vacuum-separated HfO2 (-101) slab containing 8 cation layers and constructed from the monoclinic structure (space group P21/c), each surface carrying 3 added H2O per 35 Å² by LDA on r²SCAN+rVV10 geometries (remark: the same calculation in r2SCAN+rVV10 missed its lab check) -> surface formation energy (mean of both faces, relative to the crystal and free H2O at 0 K) -0.67 J/m², mean H2O uptake energy per molecule, relative to the adsorbate-free film (negative if downhill) -1.722 eV